First-principles data

P1 S2 Sb1 Ta2 (space group Cm), +0.75% [010]/[100] shear strain / DFT-PBE / density of states within about 0.2 eV of the Fermi level 0.339 states/eV per atom / energy relative to the unstrained cell 0.168 meV/atom / shear stress 0.384 GPa
Al1 C2 Hf3 (space group P6₃/mmc), at the lattice parameters of Ti₃AlC₂ / DFT-PBEsol / bulk modulus 326 GPa
Nb1 S8 Sn3 (space group P-6m2), at the lattice parameters of NbSn₃Se₈ / PBE+D3(BJ) (remark: doubtful) / density of states within about 0.4 eV of the Fermi level 0.365 states/eV per atom
ordered RuGe₀.₂₅Si₀.₇₅ (space group R3), biaxial ε∥ = -2%, (0001) plane / PET-OMAD-S (machine-learned potential) / energy relative to the unstrained cell 12.97 meV/atom / mean in-plane stress, positive in tension -8.116 GPa